Task: estimate the mBJ result for Sr2NiWO6 (#87) (under uniaxial strain of -2% in the [001] direction).
Answer: average electron effective mass 2.38 mₑ

Q: What does r2SCAN+D3(BJ) give for Hf3Br2Cl4 (#156) ((0001)-plane biaxial strain: -2.25%, cell clamped out of plane)?
A: The average electron effective mass is 0.52 mₑ.

Q: What does r2SCAN+D3(BJ) give for hexagonal BaF2 (under 16 GPa)?
A: The average electron effective mass is 0.53 mₑ.

Q: What does r2SCAN meta-GGA give for BaYBS4 (#12) (at the lattice parameters of BaBiBS4)?
A: The average electron effective mass is 0.73 mₑ.

Q: What does DFT-LDA give for TlAu2PO4 (I-42m)?
A: The average electron effective mass is 0.49 mₑ.

Task: estimate the GGA-PBEsol result for Na2Ge2Se5 (P21/c).
Answer: average electron effective mass 0.29 mₑ

Q: What does r2SCAN meta-GGA give for BaLaO6I (#149) (at the lattice parameters of BaLuO6I)?
A: The average electron effective mass is 0.62 mₑ.

Q: What does GAM give for ordered In0.25Ga0.75P (#156)?
A: The average electron effective mass is 0.21 mₑ.

Task: estimate the r2SCAN meta-GGA result for Cs2NaScCl6 double perovskite (#225) (remark: doubtful: the result may have an error that comes from the set-up or the analysis).
Answer: average electron effective mass 3.18 mₑ

Q: What does r2SCAN meta-GGA give for InTe (#12)?
A: The average electron effective mass is 0.16 mₑ.
When InTe (tetragonal, I4/mcm) is measured, the electron mass is 0.09 m_e.

Task: estimate the GLLB-SC result for SrTa2O6 (#162).
Answer: average electron effective mass 1.96 mₑ

Q: What does MVS give for CuReO4 (#110)?
A: The average electron effective mass is 5.26 mₑ.

Q: What does GGA-PBEsol give for AgCd2AlTe4 (I-42m)?
A: The average electron effective mass is 0.08 mₑ.

Task: estimate the GGA-PBEsol result for CsRbPtCl4Br2 (#119).
Answer: average electron effective mass 0.63 mₑ

Task: estimate the r2SCAN meta-GGA result for LaTaO4 (P-4m2).
Answer: average electron effective mass 0.85 mₑ

Q: What does DFT-LDA give for C14H10N4O4 (P-1) (-0.8% uniaxial strain along [100])?
A: The average electron effective mass is 3.55 mₑ.

Task: estimate the rSCAN result for ordered Zr0.5Ti0.5O2 (#47) (remark: doubtful).
Answer: average electron effective mass 0.95 mₑ

Task: estimate the HSE06 hybrid DFT result for PbHfSiO5 (#15) (-0.75% biaxial strain parallel to (100)) (remark: doubtful).
Answer: average electron effective mass 1.32 mₑ

Q: What does DFT-LDA give for Li7NbO6 (#146) (+1% biaxial strain parallel to (11-20)) (remark: doubtful: the differences between the cells may be largely numerical noise or rounding)?
A: The average electron effective mass is 2.44 mₑ.

Task: estimate the r2SCAN meta-GGA result for K2TaNbO6 (R3m).
Answer: average electron effective mass 0.58 mₑ

Task: estimate the rVV10 result for C4H5IN2O (#2) (-3% biaxial strain parallel to (010)) (remark: doubtful).
Answer: average electron effective mass 1.33 mₑ

Task: estimate the r2SCAN meta-GGA result for ZnS (#186) (under 2.5 GPa).
Answer: average electron effective mass 0.20 mₑ
In experiments on ZnS (hexagonal (C6v)) at ambient pressure, the electron mass is 0.28 m_e (single crystal).

Q: What does rVV10 give for C2N2O6S2 (#15) (under 1.5 GPa)?
A: The average electron effective mass is 2.69 mₑ.

Task: estimate the r2SCAN meta-GGA result for La2S2HF (#187).
Answer: average electron effective mass 0.48 mₑ

Q: What does GGA-PBEsol give for Cs4Mg2Cd2Sb3As (#42) (under 0.5 GPa) (remark: doubtful: the gap is so narrow that the bands may be inverted)?
A: The average electron effective mass is 0.18 mₑ.

Task: estimate the AM05 result for Sr2MoO5 (I4mm).
Answer: average electron effective mass 2.87 mₑ

Task: estimate the r2SCAN+SOC result for monoclinic WO3 (#14) (under +1.5% shear between [010] and [001]).
Answer: average electron effective mass 0.43 mₑ
As measured, unstrained WO3 (P21/c) has an electron mass of 0.9 m_e (298 K, approximate value).

Task: estimate the r2SCAN meta-GGA result for TlScF6 (#148).
Answer: average electron effective mass 0.88 mₑ

Task: estimate the GGA-PBEsol result for Ag2HfSe3 (#36).
Answer: average electron effective mass 0.54 mₑ

Q: What does r2SCAN meta-GGA give for wolframite-type GaNbO4?
A: The average electron effective mass is 1.08 mₑ.

Q: What does GGA-PBEsol give for Tl2GeSe3 (#2)?
A: The average electron effective mass is 0.31 mₑ.

Task: estimate the r2SCAN meta-GGA result for 24R-SiC (R3m).
Answer: average electron effective mass 0.46 mₑ
In experiments on SiC (phase not stated), the electron mass is 0.6 m_e.